| crystal | space group | case | method | calculated minimum direct energy gap [eV] | experiment |
|---|---|---|---|---|---|
| Mg4SSe3 | Pm | -3.6% [001] uniaxial strain, lateral dimensions fixed | vdW-DF-cx | 2.916 | - |
| NbCl5 | I4/m | - | HSE06 | 2.793 | NbCl5 (C2/m): band gap 2.7 eV |